Calculated properties

formula & space group & method & result \\
\hline
LuGdSb2 & R-3m, #166 & r2SCAN+rVV10 & cell volume per atom 28.9 Å3/atom \\
ScLaO2Te & Cmcm, #63 & r2SCAN shifted to the HSE06 gap & calculated excess of the optical onset over the energy gap 0.48 eV; lowest photon energy with direct absorption coefficient α_dir ≥ 10 μm⁻¹ 2.80 eV; direct-transition absorption coefficient α(589 nm) 0.00 per μm; ideal solar cell efficiency for a 0.5 μm thick absorber with direct absorption only 9.6 % \\
Ag3As11 & Cm & r2SCAN+rVV10 & shortest As–As distance 2.43 Å; minimum silver–arsenic bond distance d_min 2.57 Å \\
RaCrS3 & P63/mmc & DFT-r2SCAN & chromium 3d occupation number per atom 4.8; occupied Cr 3d band center relative to the Fermi level -2.40 eV; sulfur 3p occupation number per atom 4.8; occupied S 3p band center relative to the Fermi level -2.30 eV \\
RhPtZn4Si2 & P-6m2 & DFT-r2SCAN & spectral position of the reflectivity minimum 660 nm; R at the reflectance dip 44 % \\
Tb2Cu2In & P4/mbm & DFT-r2SCAN & product of resistivity and electron mean free path along the least favourable axis 19.1 ×10⁻¹⁶ Ω m² \\
C13H9BrOS & P21, #4 & DFT-HSE06 & calculated energy band gap 2.93 eV \\
C12H14CoLiN10O2 & C2/c, #15 & r2SCAN+rVV10 & nitrogen 2p occupation number per atom 3.6; centre of gravity of the occupied N 2p states with respect to the top of the valence band -3.38 eV; hydrogen 1s occupation number per atom 0.5; centre of gravity of the occupied H 1s states with respect to the top of the valence band -6.72 eV \\